Task: estimate the PBEsol result for ordered Sn₀.₅Si₃.₅C [Cm, monoclinic] (-0.8% (001) biaxial strain).
Answer: DOS near E_F (about ±0.2 eV) 0.075 states/eV per atom, strain energy per atom 1.525 meV per atom and average of the two in-plane principal stresses (tension taken as positive) -1.772 GPa

Task: estimate the PBEsol result for Ce₂O₃ (dicerium trioxide) [P3̄m1, trigonal] (-4.5% biaxial strain in (112̄0), no Poisson relaxation) (remark: doubtful).
Answer: DOS near E_F (about ±0.2 eV) 1.471 states/eV per atom